With PBEsol, we obtain for Co<sub>2</sub>Ni<sub>2</sub>PdPt (P3m1) (periodic 1/1 multilayer) an electronic density of states near the Fermi level (within about 0.4 eV) of 1.193 states/eV per atom, a spin polarization near the Fermi level of -64.35 % and a largest single-site spin moment (m<sub>max</sub>) of 1.812 Bohr magnetons.

Calculations on ordered NbAs<sub>0.25</sub>P<sub>0.75</sub> (Cm) with PBE yield an electronic density of states near the Fermi level (within about 0.4 eV) of 0.287 states/eV per atom.

With AM05, we obtain for AuPt (P-6m2) an electronic density of states near the Fermi level (within about 0.4 eV) of 0.593 states/eV per atom.

Calculations on PbS<sub>4</sub>SnTa<sub>2</sub> (P-6m2) (periodic 2/2 multilayer) with PBE (remark: doubtful) yield an electronic density of states near the Fermi level (within about 0.4 eV) of 0.309 states/eV per atom.

Calculations on NbWSSe3 (Pmm2) with LDA yield an electronic density of states near the Fermi level (within about 0.4 eV) of 0.430 states/eV per atom.

With r2SCAN, we obtain for CHf<sub>2</sub>N (R-3m) an electronic density of states near the Fermi level (within about 0.4 eV) of 0.224 states/eV per atom.

With PBEsol, we obtain for YbTlSSe (R3m) an electronic density of states near the Fermi level (within about 0.4 eV) of 1.315 states/eV per atom.

With LDA, we obtain for HfZrSe2Te2 (C2/m) (2 + 2 superlattice) an electronic density of states near the Fermi level (within about 0.4 eV) of 0.250 states/eV per atom.

With r2SCAN, we obtain for AgAuCu<sub>2</sub>Sn<sub>2</sub> (P4/mmm) (periodic 2/2 multilayer) an electronic density of states near the Fermi level (within about 0.4 eV) of 0.320 states/eV per atom.

Calculations on AgCd (P-6m2) (periodic 1/1 multilayer) with LDA yield an electronic density of states near the Fermi level (within about 0.4 eV) of 0.300 states/eV per atom.

With optB88-vdW, we obtain for BiNi<sub>2</sub>Sn (P-6m2) (periodic 3/3 multilayer) an electronic density of states near the Fermi level (within about 0.4 eV) of 0.561 states/eV per atom.

With PBEsol, we obtain for Pt3PdSi2Ge2 (Pm) (1 + 1 superlattice) an electronic density of states near the Fermi level (within about 0.4 eV) of 0.260 states/eV per atom.

With PBE, we obtain for B2 LiMg an electronic density of states near the Fermi level (within about 0.4 eV) of 0.411 states/eV per atom, a modulus of rigidity (Hill average) of 16.91 GPa, a modulus of elasticity (Hill average) of 41.57 GPa, a C<sub>11</sub> of 35.90 GPa, a C<sub>12</sub> of 20.46 GPa and a C<sub>44</sub> of 28.38 GPa.

With LAK, we obtain for rutile O<sub>2</sub>V (P4<sub>2</sub>/mnm) an electronic density of states near the Fermi level (within about 0.4 eV) of 0.432 states/eV per atom, a spin polarization near the Fermi level of 99.87 % and a largest single-site spin moment (m<sub>max</sub>) of 1.125 Bohr magnetons.

With MS2, we obtain for AgAuCuIn (Pmm2) (1 + 1 superlattice) an electronic density of states near the Fermi level (within about 0.4 eV) of 0.284 states/eV per atom.

Calculations on Al<sub>2</sub>As<sub>2</sub>BiIn (P3m1) with BLYP yield an electronic density of states near the Fermi level (within about 0.4 eV) of 0.162 states/eV per atom.